Calculated properties

We ran PET-MAD-S 1.6+D3(BJ) (machine-learned potential) on AuInTe$_2$ (space group P2$_1$) and found that its B$_0$ is 41 GPa.
We ran PBEsol on the (10$\bar{1}$0) Ag$_3$AuSe$_2$ surface (space group R32) (4.2 Å film) and found that its ionization potential is 5.3 eV.
When the (11$\bar{2}$0) As$_4$HgIn$_4$Se surface (space group R3m) (8.6 Å film) is calculated with AM05 (remark: doubtful: it includes the strain energy of another functional's geometry), the surface energy per unit area is 0.4 J/m^2.
When BrSbSe (space group P3m1) is calculated with LDA, the volume per atom is 28 Å^3/atom.
We ran r2SCAN on Na substituting for Ni in BaNiO3 (space group P63mc) (1 in 6) and found that its calculated largest gap near E$_F$ is 1.441 eV and its calculated energy gap between occupied and unoccupied states is 0.000 eV.
When CNNb$_2$ (space group P$\bar{6}$m2) is calculated with PET-MAD-S 1.6 (machine-learned potential), the volume per atom is 11 Å^3/atom.
When Cu substituting for Fe in Li2FeSiO4 (space group Pmn21) (1 in 4) is calculated with optB88-vdW, the total spin magnetic moment of the cell is 13 μB and the maximum local spin moment is 3.662 μB.
When the (100) CaMnOS surface (space group Cmc2$_1$) (9.4 Å film) is calculated with HSE06 (remark: not the ground state), the ionization potential is 4.7 eV.
When the neutral vacancy (Vac$_\text{Am}$) in Am (space group I4/mmm) (32-atom cell) is calculated with PBEsol, the DOS near E$_F$ (about ±0.4 eV) is 2.015 states/eV per atom, the spin polarization ratio near the Fermi energy is 4.04 %, the total spin magnetic moment of the cell is 6.793 μB and the maximum local spin moment is 6.078 μB.
When the (010) Bi$_2$CaO$_4$ surface (space group Fdd2) (8.9 Å film) is calculated with MACE-MPA-0 (machine-learned potential), the surface energy per unit area is 0.5 J/m^2.
We ran r2SCAN on the (10$\bar{1}$0) Cl$_6$NaRb$_2$Rh surface (space group P$\bar{3}$m1) (18.0 Å film) and found that its CBM depth below vacuum is 3.5 eV.
When Al$_5$Co$_2$Cu$_2$Ir (space group C2/m) is calculated with HSE06 (remark: doubtful: it includes the strain energy of another functional's geometry), the formation energy is -0.3 eV/atom.
When the (001) Co$_4$FeNi$_8$ surface (space group C2/m) (10.1 Å film) is calculated with PBEsol+SOC, the surface energy per unit area is 3.1 J/m^2.
When the (100) surface of Ba2Y2Bi2S (space group I4/mmm) (12.9 Å film) is calculated with rev-vdW-DF2 (remark: doubtful: it includes the strain energy of another functional's geometry), the surface energy per unit area is 0.7 J/m^2.
When Al replacing Ge (Al$_\text{Ge}$) in GeNi$_3$PtSi$_3$ (space group R3) (1 in 4) is calculated with PBEsol+DMFT, the maximum PM-phase persistent d-shell moment is 0.038 μB and the instantaneous d-shell moment (maximum over sites) is 0.963 μB.
We ran HISS on the (100) As$_4$BeGe$_2$Zn surface (space group I$\bar{4}$) (11.0 Å film) and found that its ionization potential is 5.7 eV.
When the (100) Fe$_2$NiP surface (space group I$\bar{4}$) (8.9 Å film) is calculated with PBEsol+DMFT, the maximum PM-phase persistent d-shell moment is 2.657 μB and the instantaneous d-shell moment (maximum over sites) is 2.815 μB.
When the neutral Li interstitial (Li$_\text{i}$) in Pt$_3$S$_3$SeTe$_2$ (space group P3m1) (36-atom cell) is calculated with rVV10, the DOS near E$_F$ (about ±0.4 eV) is 0.351 states/eV per atom.
When NbSe$_4$W (space group Pm) is calculated with r2SCAN+rVV10, the DOS near E$_F$ (about ±0.4 eV) is 0.427 states/eV per atom.
When the (100) HgSe surface (space group Pmmn) (4.3 Å film) is calculated with HSE06, the ionization potential is 6.0 eV. In experiments on HgSe (F-43m), the ionisation energy is 5.8 eV (photoelectric threshold).
We ran PBEsol on Al replacing Mg (Al$_\text{Mg}$) (8-fold site) in AuMg$_4$Sc$_5$ (space group P4/mmm) (1 in 16) and found that its DOS near E$_F$ (about ±0.4 eV) is 1.007 states/eV per atom.
When the neutral N interstitial (N$_\text{i}$) in HgSb$_2$ (space group P$\bar{3}$m1) (27-atom cell, Sb-rich) is calculated with PBEsol, the energy of formation is 1.7 eV.
When the (101) AlCo$_2$Cu$_2$ surface (space group I4/mmm) (8.2 Å film) is calculated with HISS (remark: doubtful: the cells may be in different spin or electronic states, so their differences needn't come from the stated change), the DOS near E$_F$ (about ±0.2 eV) is 0.181 states/eV per atom, the spin polarization ratio near the Fermi energy is -12.79 % and the maximum local spin moment is 1.943 μB.
When Ca$_3$In$_3$Pt$_2$ (space group P$\bar{6}$2m) is calculated with r2SCAN+SOC, the volume per atom is 24 Å^3/atom.